Computed values

Formula & Space group & Method & Remark & Highest optical phonon frequency at Γ [cm^-1] \\
\hline
MgRb$_2$Se$_4$Zn$_2$ & No. 12 & PET-OMat-S (machine-learned potential) & without LO-TO splitting & 264 \\
As$_2$Hf$_6$V & No. 189 & GGA-PBEsol & without LO-TO splitting & 297 \\
MoNbW$_4$ & No. 156 & PET-OMAD-S (machine-learned potential) & without LO-TO splitting & 241 \\
CoSi$_2$TaZr & No. 119 & r²SCAN & without LO-TO splitting & 512 \\